DFT results

1. clean Mo(110) surface, Ti atom (bonded to 4 O) of intact adsorbed Ti(OiPr)4, θ = 0.65 nm⁻²: RPBE ΔSCF on r2SCAN+rVV10 geometries (remark: its lab check passed, but had no case like this; its calibration, in a metal, may not carry over; less sure for a transition metal in a compound) binding energy of the Ti 2p3/2 photoemission line (zero at the Fermi level, calibrated using one measured line) 455.42 eV
2. gaseous RhH(Me-amd)Br(CO)2, Me-amd: N,N'-dimethylacetamidinate: ωB97X-D3(BJ) permanent electric dipole moment (μ) 3.90 D
3. CH3CH(CH2)NCHCHNCH(CH3)CH3(ads) → CH3CH(CH3)NCHCHNC(CH2)CH3(ads) + H(ads) on Al-terminated NiAl(100): r2SCAN+rVV10//rev-vdW-DF2 (remark: the same calculation in rev-vdW-DF2 missed its lab check) forward barrier E_a,fwd, referenced to the adsorbed reactant 0.85 eV
4. reaction Co(acac)3(g) + 2 SiH4(g) → CoSi2(s) + 3 CH3CCH(g) + 6 CO(g) + 17/2 H2(g), acac: acetylacetonate: r2SCAN+rVV10//rev-vdW-DF2 (remark: this method missed its lab check, putting depositions too far uphill) E_elec(products) − E_elec(reactants) 15.04 eV, Δ_rG at 200 °C, p_i = 1 bar for every gas 3.17 eV, Δ_rG at 300 °C, p_i = 1 bar for every gas 1.07 eV, Δ_rG at 400 °C, p_i = 1 bar for every gas -1.04 eV